First-principles data

| crystal | space group | functional | net moment [μB/atom] |
|---|---|---|---|
| Cu$_3$ScO$_3$ | C222$_1$, No. 20 | r2SCAN+rVV10 | 0.00 |
| LiLu$_2$TaO$_6$ | Pmn2$_1$, No. 31 | DFT-r2SCAN | 0.00 |
| HgNbSe$_3$ | Cmcm, No. 63 | r2SCAN+rVV10 | 0.00 |
| Mg$_3$NTe$_2$ | I4/mmm, No. 139 | r2SCAN+rVV10 | 0.00 |